First-principles data

1. orthorhombic InN₃Sc₂ [Cmcm], (001) slab, t_film = 9.1 Å: r²SCAN+D3(BJ)-ATM theoretical electronic band gap 1.9 eV
2. MgAg2Cu [Fm-3m]: hybrid DFT (HSE06) theoretical electronic band gap 0.0 eV
3. AsBaGe, film with its surfaces parallel to the (112̄0) planes, around 9 angstroms thick, outermost arsenic swapped out for phosphorus: DFT (PBEsol) theoretical electronic band gap 0.0 eV
4. monoclinic Ag₂Cr₂MnS₆ [C2/m]: hybrid DFT (HSE06) theoretical electronic band gap 0.8 eV
5. Ag2RhBr6 [P-31m], sheet, 2 layers: HSE06+D3(BJ) theoretical electronic band gap 0.0 eV
6. hexagonal PRhTi [P6̄2m], (101̄0) slab, t_film = 10.8 Å: HSEsol theoretical electronic band gap 0.0 eV
7. trigonal AuBiIn [P3m1], (112̄0) slab, t_film = 7.0 Å: hybrid DFT (HSE06) theoretical electronic band gap 0.0 eV
8. Pd3Sn [R-3m]: hybrid DFT (HSE06) theoretical electronic band gap 0.0 eV